According to HSE, the V_{Cu} defect in CuP10 (#2) (Wyckoff site 2i, x = 0.23, y = 0.12, z = 0.47) (remark: further charges may be stable) has a transition level above valence band (+1/0) of 0.49 eV, a transition level below conduction band (+1/0) of 1.19 eV, a transition level above valence band (0/-1) of 0.61 eV and a transition level below conduction band (0/-1) of 1.06 eV. According to r²SCAN, the (121) facet of CrYS3 (#62) (outermost layer S (out of 3 S), subsurface 2 S (out of 3 S) and S) has a moment within spheres of topmost atoms (Cr) of 2.68 μB. According to HSE, the (10-1) facet of BaGeS3 (#14) (outermost layer BaS, subsurface S, from the bulk band edges) has an electron affinity of 2.1 eV. According to r²SCAN, the (100) facet of NiCaGe (#129) (outermost layer a half layer of NiCaGe, subsurface NiCaGe) has an outer atoms move out from slab middle (Ca) of 0.22 Å, an outer atoms move out from slab middle (Ni) of -0.25 Å and an outer atoms move out from slab middle (Ge) of 0.12 Å. According to r²SCAN, the (101) surface of CaBiCr2O8 (I-4m2) (ending in Bi over 2 O and, on the other side, ending in Ca over 2 O) has a mean surface energy of 0.52 J/m² and a mean tensile surface stress averaged over directions of -0.1 N/m. According to r²SCAN+rVV10 with HSE06 band edges, the F_{Te} defect in Sc2TeS2 (#71) (remark: further charges may be stable) has a transition level above valence band (+1/0) of 1.50 eV and a transition level below conduction band (+1/0) of 0.03 eV. At the r²SCAN+rVV10 level, the (010) facet of ZnCaSrSbAs (#36) (outermost layer Sr, subsurface As) shows a surface energy of 1.0 J/m². At the r²SCAN level, the (001) surface of Fe6GeSi (P4/mmm) (ending in half a plane of FeGe over 2 Fe) shows a moment within spheres of topmost atoms (Fe) of 2.99 μB. According to r²SCAN, the (100) facet of sillimanite (Al2SiO5) (#62) (outermost layer 2 O, subsurface AlSi) has a filled surface states above valence top of 0.98 eV and a tensile surface stress averaged over directions of 1.5 N/m. According to r²SCAN+rVV10, the (010) facet of potassium tetrachlorozincate (#33) (outermost layer K, subsurface 2 Cl) has a tensile surface stress averaged over directions of 0.0 N/m. At the r²SCAN+U level, the (010) surface of SrLaMnTaO6 (Pc) (ending in O over O and SrO) shows a moment within spheres of topmost atoms (Mn) of 4.01 μB. According to r²SCAN with HSE06 band edges, the V_{Ge} defect in ordered MgSn0.5Ge0.5N2 (#31) has a transition level above valence band (+4/+3) of 0.08 eV, a transition level below conduction band (+4/+3) of 2.65 eV, a transition level above valence band (+3/+2) of 0.37 eV, a transition level below conduction band (+3/+2) of 2.36 eV, a transition level above valence band (+2/+1) of 1.42 eV and a transition level below conduction band (+2/+1) of 1.31 eV. According to r²SCAN+U, the (100) facet of Zn2VO9P2 (#108) (outermost layer a half layer of VO, subsurface O) has a filled surface states above valence top of 0.32 eV and a tensile surface stress averaged over directions of 1.3 N/m. At the r²SCAN+U level, the (100) surface of Sr2CrTaO6 (Fm-3m) (ending in CrTaO4 over Sr2O2, from the bulk band edges) shows an electron affinity of 2.5 eV. At the r²SCAN with HSE06 band edges level, the Si_{O} defect in C-type dysprosium oxide (remark: 4f levels left out) shows a transition level above valence band (+4/+3) of 3.22 eV, a transition level below conduction band (+4/+3) of 2.26 eV, a transition level above valence band (0/-2) of 4.77 eV and a transition level below conduction band (0/-2) of 0.71 eV. At the r²SCAN level, the (10-14) facet of ScGaB2O6 (#148) (outermost layer O, subsurface O and ScGaB2O2) shows a filled surface states above valence top of 0.58 eV and a tensile surface stress averaged over directions of 1.8 N/m.